Calculated properties

formula	symmetry	theory	color coordinate L*	a* value	b*	C*
La4ZrAs5	No. 79	r2SCAN+rVV10	68	-1	1	2